First-principles data

According to PBEsol (partly with r2SCAN force constants) + T-matrix, magnesium at the indium position in w-indium nitride (net charge -1 e) (remark: not checked against measurements; the defect's scattering is probably a little low; a weak resonance can come from the cell's size; the host's gap nearly or wholly closes in this functional) has a frequency of resonant phonon scattering of 4.8 THz.

According to r2SCAN+rVV10, the reaction O-SiCl3* + H2O → O-SiCl2(OH)* + HCl (co-reactant's ligand exchange; following O-H* + SiCl4 → O-SiCl3* + HCl; the grafted Si is bonded to one O of the surface) on amorphous SiO2 with 4.1×10¹⁴ OH/cm² (1.45 nm² supercell) (remark: one patch of a glass that a learned potential made) has a q_B(reacting Si, TS) of 3.16 e and a q_B(reacting Cl, TS) of -0.70 e.

At the LAK on r2SCAN geometries level, a Zn atom (bonded to 4 O at 1.96 to 2.02 Å) in In-Ga-Zn oxide (amorphous, 5:1:6 metal atomic ratio) (pristine, quenched model 2) (remark: such values missed their lab check; a learned potential made the glass; the sign means little, as η is near 1) shows a QCC C_Q for Zn-67 of 18.4 MHz.

At the r2SCAN+rVV10 level, the reaction B-N + HF → B-F + H-N of one molecule with one B-N bond in non-crystalline SiBCN with 8 atom % H (represented by Si28B24N54C8H10) (average of 3 typical bonds) (remark: barely checked against measurements; the glass is a bond-switching model; this glass's gap and easiest reactions may be those of defects; probably about 0.2 eV too low, to judge by coupled cluster on molecules; many such bonds gave no path; at some sites the attacked bond doesn't fully break; at some sites a higher saddle may lie on the way) shows an E(TS) − E(free molecule) − E(empty glass) of 0.69 eV and an activation barrier ΔE‡ referenced to the molecule's most stable precursor state at the bond of 0.66 eV.

At the ωB97M-V//ωB97X-D3(BJ) level, gaseous AlS (name: aluminium monosulfide) (remark: not checked against measurements) shows an ionisation energy (vertical) of 9.20 eV, an adiabatic ionization energy of 8.99 eV, a vertical EA of 2.62 eV, an adiabatic electron affinity EA_ad of 2.67 eV and a VDE of the anion of 2.69 eV.

According to r2SCAN, an extra Mg atom in porous organosilicate glass (SiCOH) with two methyl groups to three Si (charge +1, Fermi level at mid-gap, mean over cells' lowest sites) (remark: not checked against measurements; the glass is a bond-switching model) has an E_sol (ref. bulk Mg) of 0.98 eV and a solution energy relative to a free magnesium atom of -0.73 eV.

At the HSE06 + transition-state theory with r2SCAN prefactors level, interstitial hydrogen in amorphous indium zinc oxide (In:Zn = 5:1) (averaged over samples) (remark: a learned potential made the glass; the activation energy is too high, to judge by measurements) shows a log10 D (cm²/s) at 100 °C, E_F at the CBM, with trapping in charge state -1 of -17.3, a log10 D (cm²/s) at 200 °C, E_F at the CBM, with trapping in charge state -1 of -14.0, a log10 D (cm²/s) at 300 °C, E_F at the CBM, with trapping in charge state -1 of -11.8 and a log10 D (cm²/s) at 400 °C, E_F at the CBM, with trapping in charge state -1 of -10.3.

According to ωB97X-D3(BJ), the first-order saddle point on the gas-phase potential energy surface for HfI4 + Si(CH3)(OSiH3)3 → Hf(CH3)I3 + SiI(OSiH3)3 (singlet path; second reactant: a molecular model of a methyl; surface modeled: a low-k organosilicate) (remark: another of the model's groups binds in the highest saddle, which may lie too low) has a length of the breaking Hf–I bond of 3.05 Å, a Mayer bond order (MBO) of the Hf–I bond being broken of 0.42, a length of the breaking Si–C bond of 2.44 Å, a Mayer bond order (MBO) of the Si–C bond being broken of 0.38, a Hf-C distance (forming bond) of 2.30 Å and a Mayer bond order of the incipient Hf···C bond of 0.80.

According to transition-state theory on optB88-vdW//r2SCAN+rVV10, the reaction [C6H5S]* + HfCl4 → Cl* + [C6H5S]HfCl3 at a full inhibitor layer of benzenethiol (bound by PhSH + NH2* → C6H5S* + NH3; 3.4 per nm²), less one molecule per cell, on amorphous Si3N4 with 4.3×10¹⁴ cm⁻² NH2 and 4.3×10¹⁴ cm⁻² NH (1.16 nm² supercell, gas pressure 10 Pa) (remark: not checked against measurements; an unconfirmed saddle; its edge-sharing tetrahedra may be unusually reactive; one patch of a glass that a learned potential made; the slab has a lower form; with estimated vibrations) has a log10 of the net turnover frequency in s⁻¹ at 150 °C, neglecting competing reactions of -8.7, a log10 of the net turnover frequency in s⁻¹ at 250 °C, neglecting competing reactions of -5.9 and a log10 of the net turnover frequency in s⁻¹ at 350 °C, neglecting competing reactions of -5.2.

At the DD-PBE0 on HSE06 geometries level, C on O's site in monoclinic ZrO2 (P21/c) (charge -1, spin 1/2, on the O site with 4 Zr at a mean 2.21 Å, about C1 symmetry, nucleus: Zr with 6 O at 2.05 to 2.31 Å and 1 C at 2.28 Å, 2.28 Å from the atom with the most spin) (remark: this charge is never the stable one; the isotropic part is numerically unsure by about 3 MHz; the isotropic part lacks core polarization) shows an isotropic hyperfine parameter a for zirconium-91 of -82.0 MHz.

According to ωB97M-V//ωB97X-D3(BJ), the gas-phase dissociative ionization e⁻ + NiHBr → NiH + Br⁺ + 2 e⁻ (remark: not checked against measurements) has a thermochemical threshold at 0 K of 14.46 eV.

According to HISS, interstitial H at the interfaces of SiO2 with both polar surfaces of 4H-SiC (2.4 Å into the 4H-SiC from interface 2, the C face, (000-1), of 4H-SiC against SiO2, bonded to 1 C + 1 Si at charge +1, bonded to 1 C at charge -1) (remark: one site in one model; the same calculation in HSE06 missed its lab check) has a U_eff = E(q+1) + E(q−1) − 2E(q) at q = 0 of 1.97 eV.

At the scalar-relativistic r2SCAN level, a single gas-phase pair of neutral B and Ba atoms (lowest state found, φ defined by V(r) = (Z_1Z_2e²/4πε_0r)φ(r)) (remark: not checked against measurements) shows a screening function at an interatomic distance of 1 Å of 0.0155, a screening function at an interatomic distance of 1.1 Å of 0.0112, a screening function at an interatomic distance of 1.2 Å of 0.00790, a screening function at an interatomic distance of 1.3 Å of 0.00550, a screening function at an interatomic distance of 1.4 Å of 0.00378 and a screening function at an interatomic distance of 1.5 Å of 0.00252.

At the r2SCAN+rVV10 level, Si0.5Ge0.5(100)-(2×1) with one H per dimer atom, after substituting Br for 4.9 H per nm² (1.23 nm² supercell) (remark: from a provisional projection; one random arrangement of the alloy) shows an average ICOHP of intact back bonds to Ge and Si before modification, for surface Si that bonds to 1 added Br of -5.32 eV and an avg. ICOHP of intact Si–Ge/Si–Si back bonds, after modification, surface Si with 1 added Br of -5.27 eV.

According to PBEsol ΔSCF on r2SCAN+rVV10 geometries, a Cl atom (bonded to Ti, and to Ru of the surface; one of 4 alike) of intact adsorbed TiCl4 on clean RuAl(110) (surface coverage 1.00 nm⁻²) (remark: its lab check passed, but had no case like this; partly dissociated, with a bond stretched by over 18%; at best metastable, as a reacted form is lower) has an E_B(Cl 2p3/2) (E_F = 0, calibrated to one experimental line) of 198.58 eV.

At the LDA level, rutile-type TiO2 with 2 substitutional Lu on the Ti sublattice and 1 vacancy on the O sublattice per 12-formula-unit cell (lowest arrangement found, stress-free, space group Pm, the ideal rutile cell's axes a ≤ b, single domain at 0 K and fixed strain) (remark: the same calculation in r2SCAN+rVV10 missed its lab check; the rutile cell can't hold a distortion that may lower it; the cell is polar, so this may be a frozen ferroelectric's response; undoped rutile TiO2 comes out much too soft) shows a static relative permittivity ε_r (lowest principal value) of 29.4, a second-largest principal static dielectric constant of 66.9 and a max. principal static k-value of 66.9.

At the r2SCAN level, interstitial H near the interface of amorphous HfO2 on amorphous InGaZnO4 (1.7 Å into the amorphous HfO2 from interface 1, bonded to 1 O at charge +1, bonded to 1 O at charge -1, Fermi level at the VBM of amorphous InGaZnO4, against H2 molecules) (remark: one site in one model; the H stays a proton, with its electrons on the stack's own atoms; not checked against measurements) shows a formation energy of the -1 charge state of 1.86 eV.

At the ωB97M-V without VV10//ωB97X-D3(BJ) level, gaseous SiH3(NSi2H6) (name: trisilylamine (TSA)) (remark: not checked against measurements) shows a mean static electronic polarizability volume α′ of 12.8 Å3.

According to PBE0-D3(BJ), the gas-phase reaction Ti(N(CH3)2)2Cl2 → Ti(N(CH3)2)Cl2 + N(CH3)2 (remark: not checked against measurements) has a Δ_rH(298 K) of 296.0 kJ mol⁻¹ and a reaction entropy ΔS at T = 298 K and p = 1 bar of 185 J/(mol K).

At the r2SCAN level, an interstitial hafnium atom in c-silicon (most stable geometry for each charge state) (remark: the spin is unsure) shows a relaxation volume in charge state +1 with the Fermi level at the valence band maximum of 13.8 Å3, a defect relaxation volume in charge state +1 at E_F = E_CBM of 11.0 Å3, a sensitivity of the defect formation energy to biaxial tensile strain in the (001) plane, charge state +1, electron chemical potential at the VBM of -106 meV/% and a slope of defect formation energy vs. tensile strain, uniaxial stress along [110], charge +1, Fermi level at the valence band edge of -50 meV/%.

According to r2SCAN on HSE06 geometries, an arsenic-vacancy complex in diamond (carbon) (charge 0, spin 1/2, about C2h symmetry, nucleus: C with 4 C at 1.54 to 1.56 Å, 2.47 Å from the atom with the most spin, mean of 4 alike) has a spin density integrated over the atom's Voronoi cell of 0.013 electrons.

At the optB88-vdW//rev-vdW-DF2 level, the reaction MoO2Br2(g) + 3 SiH4(g) → Mo(s) + SiBr2(g) + 2 SiO(g) + 6 H2(g) (remark: this method missed its lab check, putting depositions too far uphill) shows a reaction energy (electronic) of 3.16 eV, a free energy of reaction, ΔG_r, at 200 °C and a partial pressure of 1 bar for each gas of -0.11 eV, a free energy of reaction, ΔG_r, at 300 °C and a partial pressure of 1 bar for each gas of -0.73 eV and a free energy of reaction, ΔG_r, at 400 °C and a partial pressure of 1 bar for each gas of -1.36 eV.

According to r2SCAN, a Ga atom (bonded to 3 O and 1 H; to 4 O without the defect; 1.71 Å from the defect) at an O vacancy holding one H (charge -1; as H on metal; the missing O was bonded to 1 Ga and 2 Zn; nearest metals Ga at 1.8 Å, Zn at 2.1 Å, In at 2.5 Å, Zn at 3.0 Å and Zn at 3.4 Å) in InGaZnO4 in the amorphous phase (remark: not checked against measurements; a learned potential made the glass; metals trap two of the electrons, and in HSE06 such forms are almost never as stable as charge +1; includes a lasting rearrangement of the glass; without the cell's charged background, about 0.2 eV higher per unit of positive charge; with the core hole its sign may differ) has a Ga 1s binding energy shift in the initial-state approximation, relative to the Ga mean in the pristine film of 0.24 eV and an initial-state Ga 1s core-level binding energy shift relative to the same atom in the defect-free structure of 0.38 eV.

At the rev-vdW-DF2 level, the reaction AlH(iPr-amd)* → AlH* + iPr-amd* on Al/Co-terminated CoAl(110) (iPr-amd: N,N'-diisopropylacetamidinate) (remark: this method missed its lab check; a much lower path may exist; DFT didn't follow the whole path) shows an E_TS − E_IS, with the adsorbed reactant as initial state of 2.41 eV.